r²SCAN gives Si-site N complexed with H in the vicinity of the Si(001)–SiO$_{2}$ interface (2.8 Å into the Si from interface 1) (remark: one site in one model; includes a wider rearrangement of the stack; not checked against measurements) a binding energy (positive if bound) relative to interstitial H 7.1 Å into the Si (Fermi level at the VBM of Si) of 1.85 eV, a binding energy (positive if bound) relative to interstitial H 7.1 Å into the Si (Fermi level at mid-gap of Si) of 2.17 eV and a binding energy (positive if bound) relative to interstitial H 7.1 Å into the Si (Fermi level at the CBM of Si) of 1.81 eV.